First-principles data

crystal	space group	system	method	remark	result
O$_7$Si$_2$Y$_2$	P2$_1$/m	La on the Y site (LaY), on 1 of 8 sublattice sites	hybrid DFT (HSE06)	-	lattice parameter a 5.066 Å; b 8.130 Å; lattice parameter c 7.389 Å; average distance from the impurity site to the 7 nearest atoms 2.458 Å; per-atom volume change ΔV/V$_0$ 1.965 %
Ca$_6$Ag$_{16}$N (calcium silver nitride)	Im$\bar{3}$m	Cd on the Ca site (CdCa), on 1 of 12 sublattice sites	DFT (r2SCAN)	-	lattice parameter a 9.763 Å; average distance from the impurity site to its closest neighbour 2.920 Å; per-atom volume change ΔV/V$_0$ -0.514 %
Ga$_6$S$_2$Te$_3$	C2/m	-	DFT-PBEsol	-	lattice parameter a 6.831 Å; b 3.951 Å; lattice parameter c 17.86 Å; ρ$_{calc}$ 6.014 g/cm³; nearest-neighbor distance averaged over all atoms 2.723 Å; mean nearest-neighbour (NN) distance of tellurium for a coordination number of 6 2.872 Å
LaNiGe3	I4mm	Al substituting for Ge (5-fold site), 1 in 15	DFT (r2SCAN)	-	lattice parameter a 4.400 Å; lattice parameter c 9.708 Å; average distance from the impurity site to its closest neighbour 2.382 Å; per-atom volume change ΔV/V$_0$ 0.005 %
Cu7Sn	Fm-3m	-	DFT (r2SCAN)	-	lattice parameter a 7.420 Å
Mo3Al2C	P4132	Pt substituting for Al, 6.25% Pt	DFT (r2SCAN)	doubtful: the cells may differ in a second way, such as a distortion that only some of them made, so their differences needn't come from the stated change	lattice parameter a 6.857 Å; average distance from the impurity site to the 12 nearest atoms 2.812 Å; per-atom volume change ΔV/V$_0$ 0.188 %
ClF$_6$K	R$\bar{3}$	-	DFT (r2SCAN)	-	lattice parameter a 7.348 Å; lattice parameter c 7.078 Å; ρ$_{calc}$ 2.838 g/cm³; nearest-neighbor distance averaged over all atoms 1.930 Å; mean nearest-neighbour (NN) distance of potassium for a coordination number of 12 2.864 Å
Ca$_2$HfPt$_7$P$_3$ (calcium hafnium platinum phosphide)	F222	Pd on the Pt site (PdPt) (site 2 of 4), on 1 of 14 sublattice sites	DFT (r2SCAN)	-	lattice parameter a 5.728 Å; b 5.734 Å; lattice parameter c 27.23 Å; average distance from the impurity site to the 3 nearest atoms 2.335 Å; per-atom volume change ΔV/V$_0$ 0.035 %
B2 CoAl	Pm-3m	Zn substituting for Al, 1 in 16	DFT (r2SCAN)	-	lattice parameter a 2.824 Å; average distance from the impurity site to the 8 nearest atoms 2.462 Å; per-atom volume change ΔV/V$_0$ 0.028 %
Ni2GeO4	Fd-3m	Rh substituting for Ni, 1 in 8	DFT (r2SCAN)	-	lattice parameter a 8.273 Å; average distance from the impurity site to the 6 nearest atoms 2.148 Å; per-atom volume change ΔV/V$_0$ 1.838 %
Mg-Au compound Mg$_7$Au	Fm$\bar{3}$m	Li on the Mg site (LiMg) (next to 12 Mg), on 1 of 56 sublattice sites	DFT (r2SCAN)	-	lattice parameter a 8.704 Å; average distance from the impurity site to the 12 nearest atoms 3.062 Å; per-atom volume change ΔV/V$_0$ -0.427 %
A15 Mo$_3$Si	Pm$\bar{3}$n	Gd on the Mo site (GdMo), on 1 of 24 sublattice sites	DFT-PBEsol	-	lattice parameter a 4.889 Å; average distance from the impurity site to the 14 nearest atoms 2.886 Å; per-atom volume change ΔV/V$_0$ 1.732 %
C$_2$GeSn	P$\bar{4}$m2	-	hybrid DFT (HSE06)	-	lattice parameter a 3.383 Å; lattice parameter c 9.642 Å; ρ$_{calc}$ 6.480 g/cm³; nearest-neighbor distance averaged over all atoms 2.060 Å; mean nearest-neighbour (NN) distance of tin for a coordination number of 4 2.143 Å
AgZn$_3$GaS$_5$ (silver zinc gallium sulfide)	P1	In on the Zn site (InZn) (site 4 of 6), on 1 of 12 sublattice sites	DFT (r2SCAN)	-	lattice parameter a 6.374 Å; b 6.725 Å; lattice parameter c 10.28 Å; average distance from the impurity site to the 4 nearest atoms 2.625 Å; per-atom volume change ΔV/V$_0$ 1.944 %
BClN$_2$Zr	I$\bar{4}$m2	O on the N site (ON), on 1 of 10 sublattice sites	DFT (r2SCAN)	-	lattice parameter a 3.980 Å; lattice parameter c 8.792 Å; average distance from the impurity site to its closest neighbour 1.301 Å; per-atom volume change ΔV/V$_0$ 1.030 %
RuCoPbO$_6$ (ruthenium cobalt lead oxide)	P312	-	DFT (r2SCAN)	-	lattice parameter a 5.038 Å; lattice parameter c 4.914 Å; ρ$_{calc}$ 7.121 g/cm³; nearest-neighbor distance averaged over all atoms 1.923 Å; minimum atomic pair distance r$_{min}$ 1.857 Å
Ru-Pt-Ni-Al compound Ru$_2$PtNiAl$_4$	P4mm	Pd on the Ru site (PdRu) (14-fold site), on 1 of 8 sublattice sites	DFT (r2SCAN)	-	lattice parameter a 3.019 Å; lattice parameter c 11.59 Å; average distance from the impurity site to the 14 nearest atoms 2.776 Å; per-atom volume change ΔV/V$_0$ 0.239 %
YC$_2$ (yttrium carbide)	C2/m	B on the C site (BC) (next to 1 C), on 1 of 16 sublattice sites	DFT (r2SCAN)	-	lattice parameter a 5.185 Å; b 5.114 Å; lattice parameter c 6.170 Å; average distance from the impurity site to its closest neighbour 1.444 Å; per-atom volume change ΔV/V$_0$ 1.637 %
As$_4$GaIn$_4$P	Cm	-	DFT (r2SCAN)	-	lattice parameter a 13.99 Å; b 4.227 Å; lattice parameter c 10.36 Å; angle between the a and c axes of the conventional cell 119.4 degrees
Ag2ZnGeTe4	I-4	Si substituting for Ge, 1 in 4	DFT (r2SCAN)	-	lattice parameter a 6.356 Å; lattice parameter c 12.03 Å; average distance from the impurity site to the 4 nearest atoms 2.546 Å; per-atom volume change ΔV/V$_0$ -0.527 %
Ag$_2$In$_2$S$_6$Si	Cc	Al on the Si site (AlSi), on 1 of 4 sublattice sites	DFT (r2SCAN)	-	lattice parameter a 12.35 Å; b 7.136 Å; lattice parameter c 12.26 Å; average distance from the impurity site to the 4 nearest atoms 2.230 Å; per-atom volume change ΔV/V$_0$ -0.036 %
1T-S$_2$V	-	Sn on the S site ($\mathrm{Sn_{S}}$), on 1 of 18 sublattice sites	r2SCAN+D3(BJ)	-	lattice parameter a 3.336 Å; lattice parameter c 5.654 Å; average distance from the impurity site to the 3 nearest atoms 2.715 Å; per-atom volume change ΔV/V$_0$ 4.652 %
Li2AgTlCl6	R3	Al substituting for Tl, 1 in 4	hybrid DFT (HSE06)	-	lattice parameter a 6.541 Å; lattice parameter c 17.95 Å; average distance from the impurity site to the 6 nearest atoms 2.343 Å; per-atom volume change ΔV/V$_0$ -2.026 %
Sc2FeS4	I41/amd	-	DFT-PBEsol	-	lattice parameter a 7.306 Å; lattice parameter c 10.33 Å